First-principles data

[PBEsol] LaYGa2O6 (space group No. 121) (remark: doubtful: the cell and its end members may not have kept one structure): enthalpy of mixing ΔH_mix from the I4/mcm end members LaGaO3 and YGaO3 = -0.803 meV per atom